1. CsKPoO3 in P-3m1: r2SCAN 5p orbital population per Cs atom (occupied states) 5.9, DOS-weighted average of E − E_VBM over occupied Cs 5p states -6.77 eV, 3p orbital population per K atom (occupied states) 6.0, DOS-weighted average of E − E_VBM over occupied K 3p states -11.39 eV, 6p orbital population per Po atom (occupied states) 2.1, DOS-weighted average of E − E_VBM over occupied Po 6p states -3.01 eV
2. Y2Se2S in C2/m: r2SCAN+rVV10 4d orbital population per Y atom (occupied states) 1.8, 4p orbital population per Se atom (occupied states) 4.7, DOS-weighted average of E − E_VBM over occupied Se 4p states -1.85 eV, 3p orbital population per S atom (occupied states) 4.7, DOS-weighted average of E − E_VBM over occupied S 3p states -1.41 eV